Relaxed structures from a DFT study of an N vacancy near the interface of SiO2 on GaN(1-100)

They can include metastable forms and reference structures, such as a clean host or a free molecule. Learned potentials proposed many of the starting structures, and made any amorphous part.

A periodic cell (Ga160H8N159O140Si70, charge -1), relaxed in HSE06:
537
Lattice="12.7344 10.3688 0 -12.7344 10.3688 0 -0.7418 0.9081 25.2844" pbc="T T T"
N -1.845 4.7 0.431
N -1.842 15.07 0.418
Ga -1.83 2.726 0.604
N 4.576 4.839 0.637
Ga -1.804 7.933 0.646
Ga 1.394 8.045 0.606
N -1.884 9.889 0.64
N -11.273 10.037 0.605
N 1.466 10.037 0.6
Ga -1.83 13.096 0.589
N 4.571 15.208 0.633
Ga 1.392 18.416 0.61
Ga 1.402 2.796 0.693
N -5.026 4.61 0.705
N 1.395 4.748 0.675
Ga -5.003 8.019 0.686
Ga 7.74 8.018 0.697
N 10.853 9.887 0.652
Ga 1.405 13.165 0.685
N -5.022 14.982 0.697
N 1.395 15.118 0.671
Ga -1.801 18.302 0.655
Ga -8.189 8.06 0.802
Ga 4.555 8.057 0.801
N -8.117 10.015 0.826
N 4.626 10.013 0.825
Ga -8.144 13.251 0.809
Ga 4.595 13.251 0.806
N -5.042 9.989 0.899
N 7.701 9.987 0.905
Ga -5.006 13.069 0.94
Ga 7.733 13.066 0.945
Ga -0.215 0.239 1.503
Ga -3.401 5.363 1.55
Ga -0.252 5.425 1.477
Ga -0.215 10.609 1.491
Ga -3.398 15.733 1.545
Ga -0.253 15.794 1.472
N -0.223 2.189 1.58
Ga 2.968 5.482 1.599
N -3.4 7.312 1.61
N -0.186 7.378 1.579
N -0.224 12.559 1.568
Ga 2.966 15.851 1.597
N -3.391 17.682 1.627
N -0.185 17.747 1.59
Ga -6.568 5.429 1.655
Ga 6.171 5.428 1.656
N -6.581 7.372 1.677
N 2.924 7.424 1.665
N 6.163 7.371 1.683
Ga -3.391 10.584 1.712
Ga 9.348 10.581 1.727
Ga -9.75 10.654 1.695
Ga 2.99 10.653 1.688
N -3.333 12.528 1.718
N 9.404 12.525 1.73
N -9.754 12.604 1.688
N 2.983 12.604 1.681
N 2.918 17.793 1.674
Ga -6.591 10.64 1.833
Ga 6.15 10.638 1.836
N -6.623 12.579 1.834
N 6.114 12.576 1.833
N -0.231 15.159 3.348
Ga -0.224 2.825 3.422
N -3.39 4.775 3.417
N -0.23 4.787 3.351
N 2.972 4.813 3.436
Ga -3.396 7.973 3.445
Ga -0.204 8.009 3.412
N -0.207 9.976 3.364
Ga -0.225 13.196 3.41
N -3.389 15.148 3.416
N 2.97 15.183 3.433
Ga -0.204 18.379 3.427
N -0.207 20.343 3.377
Ga -3.363 2.823 3.526
Ga 2.965 2.858 3.509
Ga -9.796 8.029 3.503
Ga -6.586 8.003 3.513
Ga 2.949 8.027 3.493
Ga 6.165 8.002 3.521
Ga 9.351 7.973 3.469
N -3.391 9.933 3.51
N 9.353 9.931 3.527
N -9.771 9.986 3.499
N 2.972 9.986 3.492
Ga -3.367 13.196 3.515
Ga 2.969 13.226 3.501
N -6.582 15.174 3.495
N 6.15 15.172 3.492
N -6.593 9.953 3.602
N 6.154 9.952 3.606
Ga -6.589 13.225 3.609
Ga 6.152 13.223 3.609
Ga -1.792 5.42 4.344
Ga 1.353 5.431 4.343
N -1.789 7.369 4.349
Ga -1.791 15.793 4.346
Ga 1.351 15.802 4.34
N -1.773 2.182 4.413
N 1.356 2.209 4.383
Ga -4.968 5.423 4.392
Ga 4.547 5.445 4.407
N -8.199 7.392 4.42
N -4.983 7.368 4.397
N 1.36 7.383 4.386
N 4.548 7.39 4.411
N 7.765 7.371 4.424
Ga -11.383 10.622 4.376
Ga -4.971 10.603 4.442
Ga -1.777 10.598 4.362
Ga 1.355 10.622 4.359
Ga 10.963 10.594 4.386
N -4.962 12.563 4.442
N -1.776 12.556 4.398
N 1.357 12.579 4.369
N 7.775 12.558 4.45
Ga -4.968 15.795 4.395
Ga 4.546 15.815 4.402
N -1.778 17.742 4.389
N 1.354 17.753 4.412
Ga -8.198 10.621 4.459
Ga 4.545 10.62 4.454
Ga 7.772 10.598 4.459
N -8.199 12.576 4.46
N 4.539 12.575 4.453
Ga -1.793 2.83 6.244
Ga 1.362 2.84 6.227
N -4.974 4.786 6.229
N -1.801 4.784 6.192
N 1.365 4.794 6.191
N 4.556 4.8 6.243
Ga -4.996 8.014 6.231
Ga -1.803 8.011 6.184
Ga 1.38 8.02 6.221
N -11.367 9.978 6.213
N -1.795 9.969 6.195
N 1.372 9.979 6.194
N 10.953 9.966 6.226
Ga -1.798 13.207 6.226
Ga 1.365 13.21 6.21
N -4.977 15.162 6.234
N -1.8 15.163 6.196
N 1.364 15.167 6.188
N 4.559 15.168 6.236
Ga -1.78 18.382 6.238
Ga -8.194 8.022 6.266
Ga 4.559 8.02 6.254
Ga 7.758 8.013 6.268
N -8.193 9.973 6.271
N -4.987 9.968 6.259
N 4.556 9.972 6.264
N 7.762 9.965 6.279
Ga -8.187 13.217 6.281
Ga -4.974 13.208 6.269
Ga 4.557 13.214 6.272
Ga 7.77 13.201 6.278
Ga 1.369 18.392 6.251
Ga -0.22 5.423 7.144
N -3.393 7.374 7.098
N -0.217 7.373 7.102
Ga -3.381 10.615 7.135
Ga -0.214 10.614 7.121
Ga 2.956 10.614 7.146
N -0.217 12.57 7.134
N 2.952 12.57 7.135
Ga -0.217 15.803 7.144
Ga 2.952 15.805 7.137
N -0.214 2.195 7.162
Ga -3.377 5.422 7.155
Ga 2.947 5.438 7.152
N -6.593 7.381 7.159
N 2.968 7.39 7.16
N 6.15 7.384 7.176
Ga -9.789 10.616 7.166
Ga -6.587 10.613 7.16
Ga 6.153 10.607 7.171
Ga 9.366 10.607 7.166
N -9.787 12.57 7.155
N -6.574 12.571 7.164
N -3.38 12.572 7.169
N 6.164 12.566 7.164
N 9.359 12.563 7.188
Ga -6.575 15.802 7.163
Ga -3.381 15.796 7.156
Ga 6.166 15.798 7.152
N -3.368 17.747 7.161
N -0.199 17.754 7.201
N 2.95 17.758 7.198
Ga -0.205 20.978 7.164
Ga -3.401 8.023 8.924
Ga -0.231 8.011 8.922
N -0.22 9.972 8.94
Ga -0.223 2.845 8.994
N -3.374 4.783 8.998
N -0.226 4.794 8.987
N 2.944 4.801 8.987
Ga -6.596 8.019 9.004
Ga 2.979 8.032 9.018
Ga 6.136 8.014 9.031
N -9.782 9.975 8.99
N -6.591 9.97 8.978
N -3.397 9.983 8.956
N 2.968 9.98 8.967
N 6.15 9.966 8.99
N 9.362 9.975 8.995
Ga -9.78 13.217 8.984
Ga -6.575 13.218 8.997
Ga -3.397 13.212 9.014
Ga -0.226 13.216 8.963
Ga 2.971 13.206 8.962
Ga 6.172 13.207 8.998
Ga 9.353 13.207 9.034
N -6.573 15.171 9
N -3.386 15.161 8.995
N -0.22 15.169 8.981
N 2.96 15.163 8.964
N 6.175 15.162 8.987
Ga -3.362 18.387 8.998
N -0.197 20.339 8.994
Ga -0.175 18.387 9.06
Ga 2.954 18.396 9.059
N -4.975 7.364 9.843
N -1.835 7.367 9.802
N 1.367 12.562 9.832
N 1.367 2.204 9.891
Ga -4.957 5.409 9.931
Ga 4.543 5.449 9.903
Ga 1.348 5.461 9.94
N 1.379 7.394 9.853
N 7.767 7.365 9.874
Ga -11.351 10.602 9.946
Ga -8.184 10.601 9.904
Ga -4.996 10.628 9.868
Ga -1.798 10.63 9.865
Ga 1.372 10.605 9.872
Ga 4.551 10.581 9.922
Ga 7.743 10.622 9.884
Ga 10.955 10.62 9.918
N 4.57 12.548 9.864
N -8.171 12.559 9.869
N -4.995 12.585 9.945
N -1.8 12.588 9.917
Ga -4.972 15.781 9.943
Ga 1.373 15.809 9.909
Ga 4.563 15.804 9.873
N -1.775 17.729 9.946
N -1.794 2.212 9.962
Ga -1.794 5.427 9.973
N -8.186 7.387 9.971
N 4.542 7.399 10.004
N 7.747 12.58 9.954
Ga -1.804 15.774 9.952
N 1.405 17.755 10.074
Ga -4.902 8.034 11.632
Ga -1.665 8.048 11.625
Ga 0.857 8.088 11.611
Ga 1.381 13.192 11.635
Ga 1.364 2.945 11.675
N 4.55 4.809 11.7
Ga 7.78 8.033 11.668
N -11.33 9.912 11.749
N 4.541 9.944 11.741
N 10.966 9.94 11.72
N -8.197 9.955 11.715
N -5.007 9.979 11.667
N -1.823 10.012 11.67
N 1.369 9.956 11.672
N 7.739 9.981 11.681
Ga -8.191 13.234 11.671
Ga 4.563 13.195 11.669
N 1.368 15.166 11.712
N 4.574 15.159 11.671
Ga -1.753 2.893 11.811
N -4.927 4.786 11.79
N -1.774 4.841 11.846
N 1.32 4.923 11.792
Ga -8.138 8.021 11.835
Ga -5.023 13.211 11.809
Ga -1.787 13.186 11.775
Ga 7.736 13.209 11.817
N -4.95 15.15 11.798
N -1.823 15.142 11.801
Ga -1.759 18.362 11.768
Ga 4.548 8 11.923
Ga 1.43 18.364 12.008
N -9.79 12.601 12.516
N 2.959 12.554 12.508
N -0.145 2.114 12.619
N -6.449 7.337 12.579
N -3.301 7.445 12.607
Ga -6.599 10.549 12.646
Ga -3.411 10.586 12.586
Ga 9.349 10.592 12.587
N -0.16 12.449 12.614
N -3.404 12.522 12.64
N 9.363 12.527 12.641
Ga 6.166 15.747 12.639
Ga 2.996 15.752 12.649
N -3.386 17.786 12.649
Ga 2.969 5.472 12.729
N 6.283 7.334 12.655
Ga -0.223 10.441 12.676
Ga 2.93 10.535 12.695
Ga 6.142 10.535 12.675
Ga -9.769 10.62 12.704
N -6.641 12.51 12.713
N 6.113 12.508 12.726
Ga -0.204 15.697 12.746
Ga -6.596 15.756 12.665
Ga -0.182 20.894 12.678
Ga -3.354 5.461 12.803
Ga -3.39 15.804 12.806
N -0.217 17.654 12.891
Ga -0.236 5.526 13.052
N 3.129 17.713 13.099
N 3.277 7.311 13.249
H -3.379 12.805 13.619
H 9.374 12.793 13.626
O -0.178 9.042 13.941
Si 2.909 13.19 14.144
O 2.879 14.776 14.141
O 2.843 4.418 14.181
Si -6.323 7.975 14.219
Si -3.436 8.166 14.235
O -6.615 9.542 14.168
O 6.156 9.542 14.204
O -3.444 9.761 14.184
O 9.238 9.779 14.182
H 2.8 10.236 14.183
H -9.811 10.261 14.182
Si 0.055 13.069 14.233
Si -9.838 13.21 14.168
O -0.204 14.644 14.239
O -6.74 14.768 14.185
O 5.975 14.785 14.168
O -0.155 19.936 14.24
Si 0.059 2.655 14.272
O -0.239 4.202 14.337
Si 6.435 7.97 14.302
Si -6.971 13.2 14.321
Si 5.771 13.213 14.325
Si -3.46 18.555 14.251
Si -0.589 7.587 14.549
Si -0.537 18.411 14.493
O -3.368 5.049 14.591
O -3.303 15.403 14.588
O 1.541 2.217 14.796
O -4.862 7.62 14.824
O 1.528 12.631 14.778
O -8.449 12.708 14.81
O 4.293 12.701 14.805
O -7.477 7.082 14.92
Si 3.751 7.439 14.947
O 7.905 7.626 14.915
Si 3.676 17.827 14.872
O -2.078 18.109 14.93
O -2.162 7.626 15.033
O -1.017 1.76 15.079
O 5.348 7.095 15.101
O -1.024 12.189 15.061
O -6.053 12.518 15.429
O 6.696 12.585 15.456
O -9.022 8.886 15.68
O 3.753 8.901 15.723
O 0.207 17.708 15.737
O 2.916 16.781 15.839
O 2.948 6.432 15.935
O 0.132 7.219 15.936
Si -3.394 4.696 16.155
Si -3.381 15.057 16.151
O -2.465 3.407 16.43
O -2.363 13.855 16.511
O -4.832 14.488 16.547
Si -1.413 2.229 16.563
O -4.863 4.207 16.616
Si -1.364 12.626 16.577
Si -5.473 13.054 16.829
Si 7.24 13.128 16.871
O -4.504 11.825 17.156
O 8.188 11.895 17.235
O -0.092 2.769 17.305
O -2.973 5.784 17.281
Si -8.813 9.137 17.281
Si 3.942 9.167 17.314
O 0.011 13.095 17.267
O -3.091 16.195 17.261
O 10.727 11.349 17.391
O -1.962 11.38 17.402
Si 0.132 17.917 17.353
Si 0.139 7.543 17.51
Si 2.825 16.754 17.466
Si 2.86 6.427 17.555
O 0.433 9.133 17.62
O -9.912 10.271 17.641
O 0.436 19.491 17.555
O 2.824 10.291 17.668
O 1.281 16.922 17.913
O -9.082 7.685 17.965
O 3.69 7.732 18.037
O -7.428 9.604 18.005
O 5.319 9.655 18.041
O 1.333 6.595 18.068
O -6.46 13.293 18.07
O 6.225 13.349 18.093
O 3.505 5.112 18.238
Si -3.375 11.418 18.188
Si 9.349 11.476 18.224
O 3.446 15.438 18.166
O -1.217 17.621 18.168
O -1.196 7.267 18.357
Si -11.277 9.973 18.454
Si 1.471 9.989 18.496
Si -2.595 16.908 18.613
Si -2.573 6.491 18.67
Si 0.433 2.506 18.801
O -3.687 9.987 18.785
Si 0.427 12.876 18.808
O 9.003 10.082 18.879
O 1.694 3.43 19.017
O -11.928 11.324 18.991
O -3.778 7.465 19.134
O 0.83 11.343 19.051
O 1.626 13.854 19.119
O -3.757 17.918 19.097
O -3.32 12.575 19.32
O 9.509 12.661 19.316
Si 3.118 4.017 19.368
O 4.115 13.146 19.437
Si 3.096 14.384 19.355
Si -6.977 12.911 19.541
Si 5.706 12.922 19.55
O -8.559 13.182 19.472
Si -7.084 9.827 19.599
Si 5.652 9.849 19.637
O 1.866 9.039 19.715
O 1.849 19.391 19.676
Si -4.159 8.865 19.825
O -6.673 11.366 19.847
O -0.79 13.295 19.763
O -0.687 2.919 19.873
Si 8.566 8.902 19.859
O 6.054 11.393 19.881
O -2.301 15.996 19.943
O -2.302 5.552 19.982
O -5.773 8.957 20.035
O 6.955 8.969 20.082
Si -2.147 12.754 20.422
Si -2.083 2.386 20.459
O -8.402 9.546 20.52
O 4.343 9.552 20.566
O -6.286 13.759 20.744
O 3.046 4.668 20.84
Si -9.81 8.782 20.832
O 6.356 13.789 20.762
O 3.125 15.054 20.815
O 3.32 7.228 20.944
Si 2.94 8.775 20.865
O 3.305 17.606 20.919
O -1.846 11.28 20.971
O 10.888 11.251 20.958
O -4.569 5.285 21.195
O 5.44 5.751 21.222
O -3.291 9.077 21.195
O 9.442 9.058 21.231
O -4.579 15.718 21.15
O 5.479 16.2 21.232
Si -2.98 15.457 21.319
Si -2.97 5.035 21.366
O -2.623 3.46 21.531
Si 3.847 5.858 21.543
O -2.663 13.872 21.461
Si -6.04 15.141 21.54
Si 3.88 16.262 21.531
Si 6.676 15.151 21.561
O -0.665 8.99 21.78
Si -2.017 9.901 21.791
O -0.664 19.348 21.791
Si -2.015 20.26 21.806
O -10.662 9.166 22.14
O 2.077 9.148 22.17
O -2.389 5.73 22.743
O -2.399 16.122 22.713
Si 0.591 9.29 22.796
Si 0.597 19.664 22.795
O 3.471 5.778 23.126
O -12.417 10.878 23.121
O 0.319 10.875 23.122
O 3.489 16.168 23.11
O -6.011 15.048 23.164
O 6.67 15.05 23.184
O -2.219 10.409 23.306
O 10.528 10.418 23.316
O 8.216 11.041 23.832
O -4.527 11.05 23.825
O 2.634 11.273 23.849
O -7.312 11.081 23.888
O 5.433 11.081 23.892
O -10.108 11.271 23.85
O -4.468 6.594 23.955
O -4.463 16.984 23.956
Si -2.863 6.452 24.12
O -7.106 6.829 24.145
O 5.628 6.806 24.121
Si -2.859 16.831 24.107
O 0.549 8.431 24.157
O 0.568 18.806 24.157
Si -5.843 5.855 24.263
Si -2.991 11.399 24.282
Si 9.748 11.399 24.294
Si -11.641 11.662 24.268
Si 1.1 11.661 24.264
Si -5.831 16.223 24.251
O -2.64 2.591 24.38
O 0.782 2.853 24.374
Si 4.039 6.615 24.373
O -2.3 7.911 24.373
O -2.642 12.961 24.363
O 0.788 13.222 24.367
Si 4.038 16.994 24.373
O -2.287 18.285 24.377
O -9.262 8.1 24.523
O 3.487 8.096 24.522
H -5.702 8.743 24.454
H 7.033 8.731 24.467
Si -5.879 11.542 24.544
Si 6.867 11.54 24.549
Si -8.707 11.677 24.505
Si 4.036 11.676 24.505
O -8.661 13.269 24.551
O 4.084 13.268 24.55
O -5.79 13.113 24.663
O 6.966 13.11 24.667
H 0.685 5.992 24.995
H 0.685 16.364 24.992
